DFT results

crystal & space group & system & theory & result \\
\hline
TbIr₂P & P2₁/c, No. 14 & (011) slab & r²SCAN & work function 3.03 eV \\
α-V$_2$O$_5$ & - & - & r2SCAN+D4 & elongation of the equilibrium shape 1.37; flatness of the equilibrium shape 2.4; share of the equilibrium shape on its main form of face 46 %; mean surface energy of the equilibrium shape 0.42 J/m²; formation energy of a 5 nm particle -2.448 eV per atom; sphericity of the equilibrium shape 0.77 \\
W$_2$Mn$_2$SiB$_4$ & Immm & - & r²SCAN & volume 9.7 Å³ per atom \\
Ba3PbSe4 & Pm-3m & (210) surface & r2SCAN+rVV10 & surface energy 0.55 J/m² \\
Ni$_7$Al$_2$O$_{10}$ & P-1 & - & r2SCAN+U & bulk modulus 192 GPa \\
Li$_2$VF$_6$ (1 0 1) surface & P2/m & - & HSE06, as a correction to r2SCAN & ionisation energy by HSE06 8.97 eV; electron affinity by HSE06 5.98 eV \\
Zn$_2$(OH)$_3$Cl & Pnma & - & r2SCAN+rVV10 & net magnetic moment 0.00 μB per atom \\
cubic Cs₂TlAgCl₆ (100) & - & - & r2SCAN+rVV10 & surface energy 0.32 J/m² \\